Simulation summary

| formula | symmetry | theory | formation energy per atom [eV per atom] |
|---|---|---|---|
| NbScC2 | No. 123 | PBE | -0.66 |
| TiZrCa2O6 | No. 123 | r2SCAN | -3.41 |